At the PBE0 level, Zr15SbO32 in P1 (remark: the magnetic order is undecided) shows a magnetic moment per atom of 0.02 Bohr magnetons per atom.

At the r2SCAN level, TiCo5 in Cmmm, no. 65 shows a magnetic moment per atom of 1.15 Bohr magnetons per atom.

According to r2SCAN, Pm3Ag2 in P4/mmm, no. 123 (remark: 4f moments left out) has a magnetic moment per atom of 0.00 Bohr magnetons per atom.

At the r2SCAN level, Ba2PtTe in Fm-3m, no. 225 shows a magnetic moment per atom of 0.00 Bohr magnetons per atom.